Computed values

r2SCAN + T-matrix and Boltzmann transport predicts that $\mathrm{Mn_{i}}$ in sapphire (alumina) (q = +3, S = 2/2, without phonon–carrier scattering, n$_{def}$ = 1×10²⁰ cm⁻³) (remark: this method missed its lab check on dopants that give free carriers; the defect's scattering is probably a little low; leaves out scattering by the defect's spin or reorientation) has a mode-averaged phonon-defect scattering rate at ν = 2 THz of 2.5 ns⁻¹, a mode-averaged phonon-defect scattering rate at ν = 3 THz of 13 ns⁻¹, a mode-averaged phonon-defect scattering rate at ν = 4 THz of 44 ns⁻¹, a mode-averaged phonon-defect scattering rate at ν = 6 THz of 300 ns⁻¹, a mode-averaged phonon-defect scattering rate at ν = 8 THz of 240 ns⁻¹ and a mode-averaged phonon-defect scattering rate at ν = 12 THz of 240 ns⁻¹.
PBEsol (partly with r2SCAN force constants) + T-matrix and Boltzmann transport gives $\mathrm{Mg_{Sn}}$ in cassiterite (tin dioxide) (charge state -1, 1 unpaired electron, free-carrier scattering neglected, defect concentration 1 × 10²⁰ cm⁻³) (remark: the same calculation in r2SCAN missed its lab check on dopants that give free carriers; the defect's scattering is probably a little low; leaves out scattering by the defect's spin or reorientation; the change in the bonds probably reaches beyond the atoms calculated; sensitive to a small gap between the defect's levels) a mode-averaged phonon-defect scattering rate at ν = 1.5 THz of 2.9 ns⁻¹, a mode-averaged phonon-defect scattering rate at ν = 2 THz of 8.8 ns⁻¹, a mode-averaged phonon-defect scattering rate at ν = 3 THz of 74 ns⁻¹, a mode-averaged phonon-defect scattering rate at ν = 4 THz of 87 ns⁻¹, a mode-averaged phonon-defect scattering rate at ν = 6 THz of 110 ns⁻¹ and a mode-averaged phonon-defect scattering rate at ν = 8 THz of 110 ns⁻¹.